Calculated properties

the dissociation of Al(N(CH3)2)F2* into AlF2* and N(CH3)2* on Al-terminated Al3Ta(110) was studied in r2SCAN+rVV10//rev-vdW-DF2 (remark: this method puts whole depositions too far uphill), where its ΔrE for separately adsorbed species equals 0.83 eV.